Computed values

LDA predicts that Cs3KS2 [P-4m2, no. 115] has a hole conductivity effective mass (directional harmonic mean) of 2.020 m_0.
GGA-PBEsol predicts that Na2CaMgAs2 [P-4m2] (remark: doubtful) has a hole conductivity effective mass (directional harmonic mean) of 2.104 m_0.
rev-vdW-DF2 predicts that CsRb2LuI6 [R3, no. 146] (remark: doubtful) has a hole conductivity effective mass (directional harmonic mean) of 1.031 m_0.
r²SCAN gives YCd2AsO6 [R3, no. 146] a hole conductivity effective mass (directional harmonic mean) of 2.797 m_0.